DFT results

the reaction SiHCl3* → SiCl3* + H* on Si-terminated PtSi(011) (axes b < a < c) precovered with 6.3 Cl per nm², 1.58 nm² cell by RPBE//rev-vdW-DF2 (remark: the surface itself rearranges; the reactant is unbound in this method, so this means little) => barrier height from the adsorbed reactant to the transition state 2.39 eV
N₃Nb₄ (#139), Hf diffusing by the vacancy mechanism, on Nb's site, paired with a vacancy of Nb, rich limits set by the pure elements or spontaneous vacancies, ignoring other compounds by PBEsol on r2SCAN geometries (remark: the same calculation in r2SCAN missed its lab check; diffusion in real samples may be far faster) => Q with thermal equilibrium vacancies (Nb-rich limit) 6.02 eV, Q with thermal equilibrium vacancies (N-rich limit) 3.98 eV
AlN, Cd substituting for Al (Cd_Al), charge +1, spin 1, about C1 symmetry by DD-PBE0 on HSE06 geometries => combined contribution of all aluminum atoms to the net spin magnetisation 0.00 electrons, combined contribution of all cadmium atoms to the net spin magnetisation 0.10 electrons, combined contribution of all nitrogen atoms to the net spin magnetisation 1.90 electrons
reaction Co(acac)2* → Co(acac)* + acac* on Si-terminated CoSi2(111) precovered with 5.4 Cl per nm², 1.49 nm² cell, acac: acetylacetonate by rev-vdW-DF2 (remark: this method missed its lab check on clean surfaces' barriers; a lower path may have been missed; DFT didn't follow the whole path) => barrier height from the adsorbed reactant to the transition state 0.34 eV, transition-state energy referenced to the vapor-phase reactant -2.15 eV
third intermediate in the aqueous cleavage of the Si-O bond of SiF3-OSn(OH)3 (a cluster model of a silicate of Sn) by H3PO4, 3 further explicit waters, etchant at 1 mol/L, associative path; at this point: adduct by ωB97M-V/SMD//B3LYP-D4 => Si-O Wiberg bond order (bond to the leaving group) 0.47, net atomic charge of the silicon centre from intrinsic atomic orbitals 1.96 e, leaving O atom charge (IAO) -0.84 e
monoclinic ZrO2 (P21/c), interstitial O, net spin 1 μB at charge +1 and 0 μB at charge 0 by HSE (remark: one charge is never the lowest (negative U); one vibration describes it poorly; such values missed their lab check) => effective harmonic phonon energy of the q = +1 potential energy curve in the +1/0 configuration coordinate diagram 26 meV, Huang-Rhys parameter for charge state 0, from the relaxed geometry of charge state +1 49, effective harmonic phonon energy of the q = 0 potential energy curve in the +1/0 configuration coordinate diagram 32 meV, emission bandwidth at 0 K for electron capture by a center of charge +1 0.42 eV
V at the coincidence interface of Cu(111) with N-terminated WC-type TaN(0001), one solute atom per 0.66 nm², matched at 4:3 surface cells, rotated by 30°, TaN strained by -0.6% and -0.6% by r²SCAN (remark: this method missed its lab check; an idealized interface, with no sites tried inside the TaN; the two sides sheared, so it depends on the coverage; the fracture surfaces are metastable) => Rice-Wang embrittlement energy per solute atom, signed negative for embrittlers and positive for cohesion enhancers, solute ending up on the TaN fracture surface -1.01 eV, ΔW_sep/A, solute on the TaN fracture surface -0.24 J/m²
a Ga dangling bond (backed by three N) with added Cl near the interface of SiO2 on the polar faces of GaN, 0.6 Å into the GaN from interface 1, the Ga face, (0001), of GaN against SiO2 by HSE (remark: one site in one model; the site was built around H, so may be tight; a lower structure may be missing; the passivant also bonds to other atoms; not checked against measurements) => dissociation energy for release of a free Cl atom, defect charge q = +1 in both initial and final states 0.76 eV
AlRh (#221), Mg substituting for Al (Mg_Al) by r²SCAN => partial charge on magnesium from Bader analysis 1.61 e, local magnetic moment on Mg 0 μ_B, V_rel 1.8 Å3, shortest Mg-Rh interatomic distance 2.62 Å, shortest Mg-Al interatomic distance 2.97 Å
the gas-phase dissociative ionization e⁻ + ScCl3(thf) → ScCl2(thf)⁺ + Cl + 2 e⁻, thf: tetrahydrofuran by ωB97M-V//ωB97X-D3(BJ) (remark: not checked against measurements) => 0 K thermochemical threshold energy 11.08 eV
amorphous In-Ga-Zn oxide (In:Ga:Zn = 2:1:2), O atom (bonded to 2 In and 1 Zn; 3.06 Å from the defect) at interstitial H (charge +1; as a hydroxyl; nearest metals Zn at 2.4 Å, In at 2.7 Å, In at 2.7 Å, In at 2.8 Å and Zn at 2.9 Å) by r²SCAN (remark: not checked against measurements; a learned potential made the glass; without the cell's charged background, about 0.2 eV higher per unit of positive charge; with the core hole its sign may differ) => initial-state O 1s core-level binding energy shift relative to the O average in the defect-free film -0.43 eV, initial-state O 1s core-level shift (CLS) from the same atom's binding energy in the pristine structure -0.14 eV
uncovered Cu(111) substrate, one impact of a neutral 5 eV Cl atom, incident along the normal, on a line that passes 0.71 Å from Cu at the top and 1.90 Å from Cu at the top, slab at 0 K, depths below the host's highest atom, negative above it by r2SCAN molecular dynamics (remark: the total energy wasn't well conserved; one trajectory, not a mean) => instantaneous slab kinetic energy (t = 1.3 fs) 0.00 eV, instantaneous slab kinetic energy (t = 11.4 fs) 0.01 eV, instantaneous slab kinetic energy (t = 21 fs) 0.02 eV, instantaneous slab kinetic energy (t = 31.9 fs) 1.18 eV, instantaneous slab kinetic energy (t = 34.1 fs) 2.21 eV, instantaneous slab kinetic energy (t = 53.8 fs) 3.29 eV